HSE06 run on trigonal Ta2W3MoN6 [P3m1], Ta_Mo⁰, 48-atom supercell finished: density of states within about 0.4 eV of the Fermi level = 0.429 states/eV per atom
rVV10 run on rhombohedral Na2TcI6 [R-3], S_I, 1 of 24 replaced finished: density of states within about 0.4 eV of the Fermi level = 0.762 states/eV per atom
r2SCAN+rVV10 run on Ba3Fe2InO9 [P-3m1], Ga substituting for Fe, 1 in 4 finished: density of states within about 0.4 eV of the Fermi level = 0.311 states/eV per atom, spin polarisation near the Fermi level = -19.36 %, net spin moment of the cell = 9.739 μB, largest spin moment on one atom = 2.768 μB
r2SCAN run on trigonal Pt2In3 [P-3m1], Ta_In (6-fold site), 1 of 18 replaced finished: density of states within about 0.4 eV of the Fermi level = 0.287 states/eV per atom